Computed values

With r2SCAN+rVV10//rev-vdW-DF2, we obtain for CH3CH(CH3)NC(CH2)NC(CH2)CH3* → CH3C(CH2)NC(CH2)NC(CH3)CH3* + H* on η2-CuAl(001) (Al/Cu-terminated, axis convention b < c < a) (remark: not checked against measurements) a reaction energy with each species adsorbed separately of 0.66 eV.
With LAK on r2SCAN geometries, we obtain for Sn-substituted InN (P63mc, In-site dopant fraction 1.39%, dopant density 4.5×10²⁰ cm⁻³) (neutral dopants on a regular lattice, r2SCAN cell of the dopant-free crystal, SOC off) (remark: not checked against measurements) a M_rms·V_cell for dopant scattering of electrons (q = 0.37 Å⁻¹, states 0.90 eV from Ec) of 43 eV Å³.
Calculations on the reaction Ni(CO)* + CO(g) → Ni(CO)2* at the added Ni atom (originally bonded to 3 Ni) on adatom-bearing Ni(111) (periodic surface cell, 1.30 nm² in area) with RPBE//r2SCAN+rVV10 (remark: not checked against measurements) yield a reaction energy of ligand uptake of -1.48 eV.
With HSE06 on r2SCAN geometries, we obtain for an O atom (bonded to 3 In and 1 Zn at 1.91 to 2.46 Å) in amorphous oxide with a metal composition of In:Ga:Zn = 3:1:1 (defect-free quenched configuration #6) (remark: such values missed their lab check; a learned potential made the glass; the sign means little, as η is near 1) a ¹⁷O C_Q of 3.24 MHz.
Calculations on BP (F-43m) (in shear on (111) along [1-10], other stresses relaxed) with r²SCAN (remark: not checked against measurements) yield an engineering shear strain γ at the ideal shear strength of 31.5 %.
With rev-vdW-DF2, we obtain for Si/Ti-terminated Ti5Si3(0001) with adsorbed CH2N (remark: the program warned about an electronic state) a ΔWF on adsorption, 1.44 nm² per adsorbate of -0.04 eV and a highest harmonic vibrational frequency of the adsorbate of 3033 cm⁻¹.
With LC-ωPBE-D3(BJ)/SMD//B3LYP-D4, we obtain for the aqueous cleavage of the Ge-O bond of GeH2(GeH3)-OH (a cluster model of germanium) by HF with H3O⁺ (3 extra explicit H2O, [preassociated etchant] = 1 M, associative mechanism) (remark: this method missed its lab check; the change with temperature is unreliable; rough, as its top isn't a saddle) a log10 of the Eyring rate constant per bond (s⁻¹) at 80 °C and 1 M preassociated etchant of 9.4.
With HSE, we obtain for a pair made of a Zn antisite on the Ga site and Li substituting for Zn in monoclinic InGaZnO4 (indium gallium zinc oxide) (P2/m, no. 10) (Ga and Zn ordered in rows, charge +1, spin 3/2, about C1 symmetry, nucleus: O with 1 Ga at 1.92 Å, 1 Li at 2.00 Å and 1 Zn at 2.05 Å, 3.34 Å from the atom with the most spin) a spin-up minus spin-down p occupation in the atom's PAW sphere of 0.669 electrons.
Calculations on a pair made of a native O interstitial and Nb substituting for Hf in monoclinic hafnium(IV) oxide (P21/c, no. 14) (charge 0, spin 1/2, about C1 symmetry, nucleus: O with 3 Hf at 2.05 to 2.10 Å, 4.4 Å from the atom with the most spin) with PBEsol on HSE06 geometries (remark: this charge is never the stable one; the sign means little, as η is near 1) yield a ¹⁷O nuclear quadrupole coupling e²Qq/h of -0.63 MHz.
Calculations on an O atom (bonded to 2 In and 1 Ga; 3.58 Å from the defect) at an O vacancy (charge +2; the missing O was bonded to 1 In and 2 Ga; nearest metals Ga at 2.3 Å, Ga at 2.4 Å, In at 2.6 Å, Zn at 2.8 Å and Ga at 3.1 Å) in amorphous oxide with a metal composition of In:Ga:Zn = 2:3:1 with HSE06 on r2SCAN geometries (remark: such values missed their lab check; a learned potential made the glass; includes a lasting rearrangement of the glass) yield a ¹⁷O C_Q of 5.31 MHz.
Calculations on the substitutional-interstitial Ir-C pair (Ir on the Cu site) in cubic Cu (copper) (Fm-3m, no. 225) (1.89 Å pair in a 108-site cell, 4 host atoms common to both first shells, C–Cu coordination number 5) with r²SCAN (remark: not checked against measurements) yield an E_bind (> 0 attractive, < 0 repulsive) of 0.494 eV.
Calculations on the gas-phase dissociative ionization e⁻ + AlMe2(CH2tBu) → AlMe2⁺ + CH2tBu + 2 e⁻ with CCSD(T)//ωB97X-D3(BJ) (remark: not checked against measurements) yield a thermodynamic threshold energy at 0 K of 9.58 eV.
Calculations on an O atom (bonded to 3 Ga; 2.78 Å from the defect) at interstitial H (charge +1; as a hydroxyl; nearest metals Ga at 2.4 Å, Zn at 2.5 Å, Ga at 2.6 Å, Ga at 3.0 Å and Ga at 3.1 Å) in amorphous gallium-zinc oxide (2:1 Ga:Zn) with r²SCAN (remark: such values missed their lab check; a learned potential made the glass) yield a ¹⁷O C_Q of 6.21 MHz and an asymmetry parameter of the nuclear quadrupole interaction of 0.32.
With r²SCAN, we obtain for the 17 O atoms (those within 4 Å of the defect) at an O vacancy with one H 2.4 Å away (charge -1; as H on metal; the missing O was bonded to 1 In and 3 Zn; the metals nearest to the vacant site are In at 1.7 Å, Zn at 1.8 Å, Zn at 2.0 Å, Zn at 2.3 Å and In at 3.3 Å) in amorphous indium-zinc oxide (1:3 In:Zn) (remark: not checked against measurements; a learned potential made the glass; it may ionize in a larger cell; metals trap two of the electrons, and in HSE06 such forms are almost never as stable as charge +1; without the cell's charged background, about 0.2 eV higher per unit of positive charge) a mean initial-state ΔEB(O 1s) relative to the same atoms with no defect of -0.09 eV.
With harmonic transition-state theory on r2SCAN+rVV10//rev-vdW-DF2, we obtain for *CHCNH2 → *CHCNH + *H on the Co/Si-terminated CoSi2(110) facet (remark: the same calculation in rev-vdW-DF2 missed its lab check on barriers) a lg(k_fwd/s⁻¹) at 200 °C of -1.9, a lg(k_fwd/s⁻¹) at 300 °C of 0.6, a lg(k_fwd/s⁻¹) at 400 °C of 2.4, a log10 kb (s⁻¹ per site, unit coverages) at 300 °C of 3.0 and a log10 of the reactive sticking coefficient at 300 °C of 0.0.
Calculations on an In atom (neighbours O at 2.04, 2.07 and 2.20 Å; nearest metal Ga at 3.03 Å; 1.58 Å from the defect) with the most spin in its sphere at an O vacancy with one H 3.2 Å away (charge 0; as H on metal; the missing O was bonded to 1 In and 2 Ga; the metals nearest to the vacant site are In at 1.6 Å, Ga at 2.0 Å, Ga at 2.7 Å, Ga at 3.5 Å and In at 3.7 Å) in amorphous indium-gallium oxide (1:1 In:Ga) with LAK on r2SCAN geometries (remark: not checked against measurements; a learned potential made the glass; the isotropic part lacks core polarization; this form is never the stable one in HSE06) yield an isotropic hyperfine constant A_iso of ¹¹⁵In of 5083 MHz, an A_min(¹¹⁵In) (hyperfine principal value of smallest magnitude) of 4965 MHz, an A_mid(¹¹⁵In) (hyperfine principal value of intermediate magnitude) of 4968 MHz and a principal ¹¹⁵In hyperfine coupling constant of greatest magnitude of 5316 MHz.
With binary-encounter-Bethe (BEB) theory on G0W0 levels//ωB97X-D3(BJ), we obtain for gaseous Ge(MeCp)2 (name: bis(methylcyclopentadienyl)germanium) (remark: not checked against measurements) an electron impact energy at maximum σ_ion of 68 eV.
Calculations on Sc diffusion by exchange with a vacancy in hexagonal VN (vanadium(III) nitride) (P-6m2, no. 187) (at a V lattice site with a paired V vacancy, rich limits bounded by the pure elements or by spontaneously forming vacancies, no competing compounds included) with r²SCAN (remark: this method missed its lab check; a structure wasn't relaxed in its final electronic state; diffusion in real samples may be far faster) yield a diffusion activation energy at the equilibrium vacancy concentration under V-rich conditions of 6.42 eV and a diffusion activation energy at the equilibrium vacancy concentration under N-rich conditions of 3.71 eV.
Calculations on the second transition state for Ge–O bond cleavage in Ge(OH)3-OGe(OH)3 (GeO2 cluster model) by HF in aqueous solution (4 further explicit waters, etchant at 1 mol/L, associative path; at this point: Ge-O breaks and H transfer) with ωB97M-V/SMD//B3LYP-D4 yield a Ge-O Wiberg bond order (bond to the leaving group) of 0.39, an intrinsic atomic orbital (IAO) charge on the Ge center of 1.76 e and an IAO charge q(O) of the leaving atom of -0.88 e.
With HISS, we obtain for F_O in amorphous Ga-Zn oxide (Ga:Zn = 5:1) (on a threefold-coordinated O site with Ga (1.81, 1.92 Å) and Zn (2.02 Å) neighbors in the pristine host) (remark: a learned potential made the glass; not checked against measurements; one site in one model) a ΔE for filling V_O with ½F2 (q = 0 → +1, EF = E_CBM, negative if favorable) of -3.59 eV and a ΔE for filling V_O with ½F2 (q = +2 → +1, EF = E_CBM, negative if favorable) of -5.81 eV.
Calculations on a Ga atom (bonded to 4 O; 3.57 Å from the defect) at an O vacancy holding one H (charge -1; as H on metal; the missing O was bonded to 2 Ga and 1 Zn; nearest metals Ga at 1.4 Å, Ga at 1.6 Å, Zn at 1.7 Å, Zn at 3.2 Å and Zn at 3.3 Å) in amorphous gallium-zinc oxide (1:5 Ga:Zn) with HSE06 on r2SCAN geometries (remark: such values missed their lab check; a learned potential made the glass; it may ionize in a larger cell; metals trap two of the electrons, and in HSE06 such forms are almost never as stable as charge +1) yield a ⁷¹Ga quadrupolar coupling constant C_Q of 28.0 MHz.
Calculations on phosphorus replacing carbon at the silicon core of the Lomer edge dislocation in cubic SiC (carborundum) (F-43m, no. 216) (Burgers vector 1/2⟨110⟩, line along ⟨110⟩, glide plane (001), core structure: 5/7 ring, one defect per 12.3 Å of line) with HSE06 on r2SCAN geometries (remark: not checked against measurements; the crystal between the cell's cores is strongly sheared) yield a most stable charge state at the dislocation core with the Fermi level at mid-gap of 1 e and a most stable charge state in the bulk with the Fermi level at mid-gap of 1 e.
Calculations on the aqueous cleavage of the Ge-O bond of Ge(SiH3)3-OH (a cluster model of SiGe) by HCl (3 further explicit waters, etchant at 1 mol/L, its parts already together, associative path) with ωB97M-V/C-PCM//B3LYP-D4 (remark: this method missed its lab check; no saddle was found, so a constrained structure stands in for it) yield a ΔG‡(TS2) with respect to the separated reactants for Ge–O bond scission at 25 °C of -13.8 kJ/mol.
With rev-vdW-DF2, we obtain for C on S's site beside C on S's site across the layer in free-standing monolayer 2H-MoS2 (remark: a lower bound, as the guest's own compounds aren't counted; not checked against measurements) a ΔHf of the neutral defect, Mo-rich, C referenced to graphite of 4.40 eV and a ΔHf of the neutral defect, S-rich, C referenced to graphite of 7.08 eV.
Calculations on aqueous OH⁻ etching of the Si–Si bond in Si(OH)3-SiH2PH2, a cluster model of P-doped Si (3 extra explicit H2O, [etchant] = 1 M, associative pathway) with DLPNO-CCSD(T)/CBS//B3LYP-D4 plus ωB97M-V/SMD solvation (remark: this method missed its lab check; the change with temperature is unreliable) yield a log10 of the Eyring rate constant per bond (s⁻¹) at 80 °C and 1 M etchant of 4.0.
Calculations on t-phase Hf0.5Zr0.5O2 (P42/nmc) with 18.8% Cr (cation-site basis) and 4.69% compensating O vacancies (O-site basis) (zero stress, one Hf13Zr13Cr6O61 special quasirandom structure (SQS)) with r2SCAN+rVV10 (remark: this method missed its lab check; the tetragonal cell is distorted, and is tetragonal only on average; an electronic state is unsure) yield a total energy relative to the ferroelectric orthorhombic phase (Pca21) of 3.3 meV per formula unit.
With r²SCAN, we obtain for an O atom (bonded to 1 Ga and 2 Zn; 2.83 Å from the defect) at interstitial H (charge +1; as a hydroxyl; nearest metals Zn at 2.4 Å, In at 2.5 Å, Zn at 2.7 Å, In at 2.8 Å and Ga at 2.8 Å) in amorphous oxide with a metal composition of In:Ga:Zn = 3:1:2 (remark: not checked against measurements; a learned potential made the glass; without the cell's charged background, about 0.2 eV higher per unit of positive charge; with the core hole its sign may differ) an initial-state O 1s core-level shift (CLS) from the mean O binding energy in the defect-free film of -0.16 eV and a defect-induced initial-state shift in the O 1s binding energy of the same atom of 0.10 eV.
With r2SCAN+rVV10, we obtain for monoclinic (P21/c) Hf0.5Zr0.5O2 with Mg on 3.12% of the cation sites and Ta on 6.25% of the cation sites (stress-free, one quasi-random Zr15Hf14Ta2MgO64 cell) a crystallographic density of 7.964 g/cm³ and an ω_eff of the polar phonons of 345 cm⁻¹.
With binary-encounter-Bethe (BEB) theory on G0W0 levels//ωB97X-D3(BJ), we obtain for gaseous ZnMe(O2CH) (name: (formato)(methyl)zinc) (remark: this method missed its lab check) a maximum total electron-impact ionization cross section of 10.9 Å².
With r²SCAN, we obtain for the recoil ejection of SiF2 from the surface of Si0.5Ge0.5(100)-(2×1), with one H on each dimer atom, then modified (H replaced by F: 4.9 per nm²) (kick along the outward normal to the group SiF2 as a whole, which has 2 Si-Si bonds to the surface and whose Si lies 3.01 Å below the highest atom, 1.22 nm² cell at 0 K) a mean Si-Si bond length between it and the surface before the kick of 2.34 Å, a mean Si-F bond length within the group before the kick of 1.61 Å and a total Bader charge of the group before recoil of -0.30 e.
With PBEsol on HSE06 geometries, we obtain for a pair made of Mg substituting for Zr and C substituting for O in monoclinic zirconium(IV) oxide (P21/c, no. 14) (charge 0, spin 1, on the O site with 3 Zr at a mean 2.09 Å, about C1 symmetry, nucleus: Zr with 6 O at 2.11 to 2.20 Å and 1 C at 2.36 Å, 2.36 Å from the atom with the most spin) (remark: the isotropic part is numerically unsure by about 3 MHz; the isotropic part lacks core polarization) an isotropic hyperfine parameter a for zirconium-91 of -31.2 MHz.
Calculations on a pair made of La substituting for Zr and La substituting for Hf in ordered Hf0.5Zr0.5O2 (Pc, no. 7) (polar orthorhombic phase, alternating Hf/Zr (001) layers, charge state -1, S = 1/2, approximately C1 symmetry) with PBEsol on HSE06 geometries (remark: this charge is never the stable one; the defect's images may have set the spin's place) yield a net unpaired spin on all hafnium atoms combined of -0.02 electrons, a net unpaired spin on all lanthanum atoms combined of 0.01 electrons, a net unpaired spin on all oxygen atoms combined of 1.01 electrons and a net unpaired spin on all zirconium atoms combined of -0.01 electrons.